DFT results

Cs2(SH)Cl [P4/nmm] was studied in r2SCAN+rVV10, where its mean Cs Bader volume equals 35.5 Å³, its mean H Bader volume equals 5.8 Å³, its mean S Bader volume equals 33.8 Å³ and its mean Cl Bader volume equals 34.5 Å³. Th₃BSe₂ [C2/m, #12] was studied in r2SCAN+rVV10, where its ρ × λ (worst axis) equals 55.7 ×10⁻¹⁶ Ω m². Within r2SCAN+U, Sr₈Mg₃FeMo₄O₂₄ [C2/m, #12] is found to have a mean Bader charge on strontium atoms of 1.64 e, a mean Bader charge on magnesium atoms of 1.76 e, a mean Bader charge on iron atoms of 1.59 e, a mean Bader charge on molybdenum atoms of 2.90 e and a mean Bader charge on oxygen atoms of -1.32 e. Within r2SCAN meta-GGA, La₂TiIr₄Ga₃ [P4̄m2, #115] is found to have a ΔEf of -0.84 eV/atom. Zr₃Ir [Cmcm, #63] was studied in r2SCAN meta-GGA, where its ε2^inter(0.5 eV) equals 95, its ε2^inter(0.75 eV) equals 66, its ε2^inter(1 eV) equals 48, its ε2^inter(1.25 eV) equals 39, its ε2^inter(1.5 eV) equals 33 and its ε2^inter(2 eV) equals 22. Within r2SCAN meta-GGA, BaNi2Sn [R-3m] is found to have a modulus of rigidity of 26.8 GPa, an elastic modulus of 70.9 GPa, a ν of 0.32, a volumetric mass density of 6.67 g/cm^3, a bulk modulus B of 62.1 GPa and a universal anisotropy of 2.1. Within r2SCAN+rVV10, C₆H₈GdNO₉S [P1̄, #2] is found to have a saturation magnetization of 0.30 T. HfAuAl₂ [P4/mmm, #123] was studied in r2SCAN meta-GGA, where its unsigned quadrupole coupling constant (QCC) of Al equals 10.2 MHz and its highest Al NQR frequency equals 3.02 MHz. K₈OI₃Br₃ [R3̄m, #166] was studied in HSE06 hybrid DFT, where its calculated smallest direct gap equals 3.22 eV, its calculated band-gap energy (incl. SOC) equals 3.21 eV and its calculated minimum direct band gap with spin-orbit coupling equals 3.21 eV. RbHoMgCl₆ [P3̄1c, #163] was studied in HSE06 hybrid DFT (remark: 4f levels left out), where its calculated smallest direct gap equals 6.88 eV. Within r2SCAN+U, ScInW₂O₈ [P3̄m1, #164] is found to have a volume of 18.0 Å3/atom. NaCrPu₂N₄ [Cmcm, #63] was studied in r2SCAN meta-GGA, where its mean Na Bader volume equals 10.6 Å³, its mean Cr Bader volume equals 10.3 Å³, its mean Pu Bader volume equals 17.9 Å³ and its mean N Bader volume equals 16.5 Å³.